1. Ag₂HgSiS₄ (010) surface (Pmn2₁), terminated by Ag₂S₂ over SiS, from the bulk band edges: hybrid DFT (HSE06) CBM depth below vacuum 4.33 eV
2. SrZn2 (P63/mmc), neutral Zn vacancy, site 6h at 0.85 0.69 0.25, Zn-rich: DFT (r2SCAN) defect formation energy (no ionic relaxation) 1.02 eV